Computed values

Crystal	Functional	Hirshfeld charge of Ru in the first product [e]	Distance between the newly bonded C and H atoms in the second product [Å]	Mayer bond index for the C-H bond formed in the second product	Hirshfeld charge at the C center of the second product [e]
gas-phase abstraction reaction of RuH₂(PF₃)₄ with CH₃ to give RuH(PF₃)₄ and CH₄	ωB97X-D3(BJ)	-0.03	1.10	1.00	-0.17